r²SCAN on HSE06 geometries predicts that a Ni-for-Si substitution in sinoite (disilicon dinitride oxide) (charge -2, spin 1, about C1 symmetry, nucleus: Si with 1 O at 1.65 Å and 3 N at 1.65 to 1.76 Å, 2.99 Å from the atom with the most spin) (remark: the isotropic part lacks core polarization) has a ²⁹Si isotropic hyperfine coupling constant of 2.93 MHz and a ²⁹Si anisotropic hyperfine parameter b (with A∥ = a + 2b) of -0.40 MHz.
r²SCAN+rVV10 gives wurtzite GaN with Li on 8.33% of the cation sites and Zr on 16.7% of the cation sites (stress-free, one quasi-random Ga36Zr8Li4N48 cell, uniform polarization reversal through the layered hexagonal structure) (remark: this method missed its lab check; real films switch at far lower fields) an E$_c$ (intrinsic, max. path slope, forward) of 22.6 MV/cm and an E$_c$ (intrinsic, max. path slope, backward) of 24.8 MV/cm.
PBEsol predicts that the band of the antisymmetric Hf-N stretch of N bonded to two C and Hf (mixed with the skeletal bend at N bonded to two C and Hf; rock of CH3 bonded to N; one mode per cell) at the reacting site after the step Hf(NMe2)4 → Hf(NMe2)3* + NMe2* on Ru(0001) covered by a quarter monolayer of hcp-hollow O in a (2×2) structure (1.0 nm² cell) (remark: not checked against measurements; the product may have lower forms) has a per-cell infrared absorption intensity for light polarized normal to the surface of 1.4 km/mol.
ωB97X-D3(BJ) gives the gas-phase reaction MoO2(acac)2 + SiH(NH2)3 → MoH(O)(OSi(NH2)3)(acac)2 (second reactant: a molecular model of a hydride on nitride; surface modeled: silicon nitride; acac: acetylacetonate) an entropy of the singlet transition state relative to the separated reactants at 298 K and 1 bar of -204.2 J/(mol K) and a change in zero-point energy on going from the free reactants to the singlet transition state of 8.4 kJ/mol.